{"formula": "orthorhombic AlGaNSb", "sg": "Pmm2", "xc": "BLYP", "computed electronic band gap [eV]": 0.00}
{"formula": "monoclinic tungsten trioxide", "sg": "P21/c", "case": "pressurized to 4 GPa", "measured": "WO3 (monoclinic, P21/c) at ambient pressure: band gap 2.8 eV", "xc": "optB88-vdW", "computed electronic band gap [eV]": 1.56}